First-principles data

When neutral v_As (next to 3 Ag and 6 Ca) in Ag₃As₂Ca₃P (No. 143) (27-atom cell, from the pure elements) is calculated with PBE+D3 (remark: doubtful: it includes the strain energy of another functional's geometry), the ΔEf is 3.53 eV.
We ran DFT (LDA) on neutral Liᵢ in AlO₃Y (No. 74) (40-atom cell, from the pure elements) (remark: doubtful: it includes the strain energy of another functional's geometry) and found that its ΔEf is 3.47 eV.
When neutral v_Se (site 2 of 3) in Hf₂Se₆Ti (No. 164) (36-atom cell, from the pure elements) is calculated with PET-OMat-S (machine-learned potential) (remark: doubtful: it includes the strain energy of another functional's geometry), the ΔEf is 2.05 eV.
When a neutral Tl-on-Rb antisite in RbTlTe (Pnma) (24-atom cell, from the pure elements) is calculated with PET-MAD-S 1.6 (machine-learned potential), the ΔEf is 1.53 eV.